formula  symmetry  theory  sulfur 3p band centre (filled states only, valence band top at zero) [eV]
VSbS₄  C2/m, No. 12  r2SCAN+rVV10  -2.66